DFT results

Task: estimate the MS-PBEl result for Cr5NiTe8 (P2/m, #10).
Answer: electronic DOS in a window of about ±0.4 eV centered on the Fermi energy 0.408 states/eV per atom, spin polarisation in the vicinity of the Fermi level 13.70 % and largest on-site spin moment 3.294 μ_B

Task: estimate the RPA@r2SCAN result for Na2TiN2 (P-3m1, #164).
Answer: E_form -0.6 eV atom⁻¹

Task: estimate the r²SCAN result for Sc3SbIn2F14 (Imm2, #44) (P = 15 GPa).
Answer: calculated energy band gap 3.6 eV

Q: What does SevenNet-l3i5 (machine-learned potential) give for Al3As2Se (P-3m1, #164)?
A: The E_form is -0.3 eV atom⁻¹.

Task: estimate the HSE06+D3 result for SiCl3 (R-3, #148) (-2.4% isotropic strain within the (0001) plane).
Answer: calculated energy band gap 6.4 eV

Task: estimate the HSE06 result for ordered Ba0.25Ca0.75Te (Cmmm, #65).
Answer: bulk modulus B 37 GPa

Q: What does PBEsol give for AlInCr2O8 (P-3m1)?
A: The E_form is -2.0 eV atom⁻¹.

Q: What does r²SCAN give for Ga2GeN (P63/mmc, #194) (P = 12 GPa)?
A: The atomic volume is 13 A^3/atom.

Task: estimate the PBEsol result for In3Ga2As3Sb2 (Imm2).
Answer: E_form -0.1 eV atom⁻¹

Task: estimate the PET-OMat-S (machine-learned potential) result for NbSnPtTe6 (R3, #146) (remark: doubtful: it includes the strain energy of another functional's geometry).
Answer: E_form -0.3 eV atom⁻¹

Task: estimate the HSE06+D3(BJ) result for C14H8Se2 (P21/c) (-1% biaxial strain in the (100) plane).
Answer: calculated energy band gap 3.1 eV

Q: What does PET-OMat-S (machine-learned potential) give for PdNi2Ge4 (R-3m, #166)?
A: The Hill-averaged shear modulus GH is 47.80 GPa, the Young's modulus (Voigt–Reuss–Hill average) is 126.9 GPa, the elastic stiffness constant C11 is 172.1 GPa, the elastic stiffness constant C12 is 111.4 GPa, the elastic stiffness constant C13 is 75.84 GPa and the elastic stiffness constant C33 is 232.2 GPa.

Q: What does r²SCAN give for YScGaN3 (Imm2, #44) (P = 10 GPa)?
A: The atomic volume is 11 A^3/atom.

Task: estimate the PBEsol+SOC result for UFeGa (P-62m).
Answer: electronic DOS in a window of about ±0.2 eV centered on the Fermi energy 1.704 states/eV per atom, largest on-site spin moment 0.540 μ_B and largest orbital moment magnitude on any atom 0.476 μ_B

Q: What does HSE06+BSE give for NaRa2ReO6 (Fm-3m, #225)?
A: The Eb^exc of the direct-exciton ground state is 1.431 eV and the E_opt (first bright exciton) is 2.468 eV.

Q: What does LDA give for C3H9ISn (P21/m) (remark: doubtful: it includes the strain energy of another functional's geometry)?
A: The E_form is -0.2 eV atom⁻¹.

Q: What does HSE06+D3 give for Ga2SnI6 (R3)?
A: The calculated minimum vertical band gap is 2.673 eV.

Q: What does PBEsol give for Pb2ZnSnS4 (R-3m)?
A: The minimum optical phonon frequency ω_min at the Γ point (imaginary modes negative) is 29.40 cm-1.

Q: What does BEEF-vdW give for Ti3Co5 (Cmmm) (+1% uniaxial strain along [001], other dimensions held)?
A: The electronic DOS in a window of about ±0.2 eV centered on the Fermi energy is 0.619 states/eV per atom, the spin polarisation in the vicinity of the Fermi level is -18.55 % and the largest on-site spin moment is 0.645 μ_B.

Task: estimate the r²SCAN result for Ag2CdSnSe3Te (Cm, #8).
Answer: length of lattice vector a 8.732 angstrom, b 8.585 angstrom, unit cell dimension c 7.610 angstrom, crystal density 5.728 g/cm³ and average nearest-neighbor distance ⟨dNN⟩ 2.628 angstrom

Q: What does r²SCAN give for RhPtCu2Al2 (Fmm2, #42)?
A: The electronic DOS in a window of about ±0.2 eV centered on the Fermi energy is 0.490 states/eV per atom.

Task: estimate the rMS-RPBEl result for UPSe (P4/nmm, #129).
Answer: calculated energy band gap 0.0 eV

Q: What does optB86b-vdW give for an isolated sheet of WPtSe2Te2?
A: The calculated energy band gap is 0.0 eV.

Task: estimate the MACE-MPA-0 (machine-learned potential) result for Co5Zn3 (Cmmm).
Answer: atomic volume 12 A^3/atom